We ran DFT-PBEsol on tetragonal AlFe<sub>7</sub> (I4/mmm) (+2.4% isotropic strain within the (001) plane) and found that its magnetic moment per atom is 1.87 Bohr magnetons per atom.
We ran DFT-r2SCAN on cubic Ni<sub>4</sub>MnSc (F-43m) and found that its magnetic moment per atom is 0.92 Bohr magnetons per atom.
We ran DFT-PBEsol on Cr13CoIr2 (P4/mmm) (on the lattice of Fe13CoIr2) (remark: doubtful) and found that its magnetic moment per atom is 0.39 Bohr magnetons per atom.
We ran rVV10 on tetragonal FeCl<sub>4</sub> (I-42m) and found that its magnetic moment per atom is 0.80 Bohr magnetons per atom.
When orthorhombic Al<sub>4</sub>Ni<sub>2</sub>CoRu (Amm2) is calculated with OFR2, the magnetic moment per atom is 0.10 Bohr magnetons per atom.
We ran DFT (LDA) on BaSrPbRuO6 (F-43m) (remark: not the ground state) and found that its magnetic moment per atom is 0.28 Bohr magnetons per atom.
When SrMnAs (P4/nmm) (at 4.5 GPa) is calculated with PBEsol+SOC, the magnetic moment per atom is 0.65 Bohr magnetons per atom.
When rhombohedral MnNa<sub>2</sub>TeO<sub>6</sub> (R3) (AFM stacking of FM (10-11) layers) is calculated with DFT-PBEsol, the magnetic moment per atom is 0.00 Bohr magnetons per atom.
We ran vdW-DF-C09 on rhombohedral MoAg<sub>2</sub>Br<sub>6</sub> (R-3) and found that its magnetic moment per atom is 0.22 Bohr magnetons per atom.
When orthorhombic Ni<sub>6</sub>CrW (Pmm2) (ε_[010] = -2%, uniaxial) is calculated with DFT-r2SCAN, the magnetic moment per atom is 0.00 Bohr magnetons per atom.
When perovskite GaNdO<sub>3</sub> (+3% isotropic strain within the (001) plane) is calculated with LAK, the magnetic moment per atom is 0.60 Bohr magnetons per atom.
We ran DFT-PBEsol on orthorhombic AlMn<sub>2</sub>WB<sub>4</sub> (Pmmm) and found that its magnetic moment per atom is 0.29 Bohr magnetons per atom.
We ran DFT-PBEsol on monoclinic GaIrCaSrO<sub>6</sub> (Cm) (+2% uniaxial deformation along [001], cell otherwise fixed) and found that its magnetic moment per atom is 0.18 Bohr magnetons per atom.
We ran DFT-HSE06 on tetragonal In<sub>2</sub>Fe<sub>6</sub>N (P4/mmm) (remark: doubtful: the cells may be in different spin or electronic states, so their differences needn't come from the stated change) and found that its magnetic moment per atom is 1.75 Bohr magnetons per atom.
We ran mBEEF on orthorhombic Cr<sub>2</sub>TaTiN<sub>4</sub> (Pmm2) (pressure: 4.5 GPa) (remark: doubtful) and found that its magnetic moment per atom is 0.50 Bohr magnetons per atom.
We ran rev-vdW-DF2 on V2W2S7Te (P3m1, #156) and found that its magnetic moment per atom is 0.13 Bohr magnetons per atom.
When rhombohedral NiCrF<sub>6</sub> (R-3) (-1% isotropic strain within the (0001) plane) is calculated with r2SCAN+rVV10, the magnetic moment per atom is 0.00 Bohr magnetons per atom.
We ran DFT-PBEsol on trigonal Pd<sub>3</sub>CoGe<sub>2</sub> (P3m1) and found that its magnetic moment per atom is 0.12 Bohr magnetons per atom.
We ran DFT-r2SCAN on tetragonal CoVSrP<sub>2</sub> (I-4m2) and found that its magnetic moment per atom is 0.44 Bohr magnetons per atom.
We ran DFT-PBEsol on tetragonal Cu<sub>3</sub>TiZr<sub>2</sub> (P4/mmm) and found that its magnetic moment per atom is 0.03 Bohr magnetons per atom.
When tetragonal CoRu<sub>8</sub> (I4/mmm) (using the Fe<sub>8</sub>Co cell parameters) is calculated with DFT-PBEsol, the magnetic moment per atom is 0.04 Bohr magnetons per atom.
We ran SCAN+rVV10 on tetragonal NiPdPt<sub>2</sub>Co<sub>2</sub> (P4mm) and found that its magnetic moment per atom is 1.01 Bohr magnetons per atom.
We ran DFT-PBEsol on monoclinic FeIr<sub>5</sub> (Pm) (pressure: 4 GPa) and found that its magnetic moment per atom is 0.42 Bohr magnetons per atom.
We ran PBEsol+SOC on monoclinic MnZrMg<sub>2</sub>N<sub>4</sub> (P2/m) and found that its magnetic moment per atom is 0.38 Bohr magnetons per atom.